Computed values

| crystal | space group | functional | result |
|---|---|---|---|
| LaZn7 | Immm, no. 71 | r²SCAN | volume-normalized absorption cross section of a small nanosphere in water (400–700 nm) 16 μm²/μm³; volume-normalized absorption cross section of a small nanosphere in water (700–1350 nm) 4.2 μm²/μm³ |
| Ti4Nb4Mo | I4/mmm | r²SCAN | volume-normalized absorption cross section of a small nanosphere in water (400–700 nm) 14 μm²/μm³; volume-normalized absorption cross section of a small nanosphere in water (700–1350 nm) 3.7 μm²/μm³ |
| ScMg3Pt12 | P4/mmm, no. 123 | r²SCAN | N(E_F) 0.85 per eV per atom |
| AgMg3Se4 | Pm-3m, no. 221 | r²SCAN | electric field gradient V_zz at Ag 0.00 ×10²¹ V/m²; electric field gradient V_zz at Mg -0.04 ×10²¹ V/m² |
| Y4Ag3In2 | C2/m, no. 12 | r²SCAN | B_0 64 GPa |
| Bi4Nb2O11 | P-1, no. 2 | r²SCAN | avg. Bader charge (Bi) 1.98 e; avg. Bader charge (Nb) 2.88 e; avg. Bader charge (O) -1.24 e |
| Sc3Ni2Cu2 | C2/m, no. 12 | r²SCAN | C11 152 GPa; C12 91.7 GPa; C13 82.1 GPa; C22 121 GPa; C23 96.3 GPa; C33 122 GPa |
| Sr2CoPdO6 | P-1 | r2SCAN+U | mean atoms-in-molecules (AIM) basin volume for Sr 15.4 Å^3; mean atoms-in-molecules (AIM) basin volume for Co 7.2 Å^3; mean atoms-in-molecules (AIM) basin volume for Pd 10.3 Å^3; mean atoms-in-molecules (AIM) basin volume for O 11.9 Å^3 |
| KYCrCl6 | C2/c, no. 15 | r2SCAN+U+rVV10 | Cr–Cl nearest-neighbor distance 2.41 Å; Y–Cl nearest-neighbor distance 2.58 Å; K–Cl nearest-neighbor distance 3.06 Å |
| tetragonal Mn3Ge | - | r²SCAN | interband ε_2 at 3 eV 16; interband ε_2 at 5 eV 9.4 |
| Ag2SnBi | Pbcm | r2SCAN+rVV10 | plasma energy ħω_p 5.69 eV; rms electron group velocity at E_F 9.08 ×10⁵ m/s; electrical resistivity times electron MFP 14.7 ×10⁻¹⁶ Ω m²; plasma frequency along the direction where it is lowest 5.40 eV; largest principal plasma frequency 6.07 eV; resistivity × MFP along the best axis 13.3 ×10⁻¹⁶ Ω m² |
| NiSnSb | Pmn2_1, no. 31 | r²SCAN | plasma energy ħω_p 5.10 eV; rms electron group velocity at E_F 8.53 ×10⁵ m/s; electrical resistivity times electron MFP 16.8 ×10⁻¹⁶ Ω m²; plasma frequency along the direction where it is lowest 3.29 eV; largest principal plasma frequency 6.41 eV; resistivity × MFP along the best axis 10.3 ×10⁻¹⁶ Ω m² |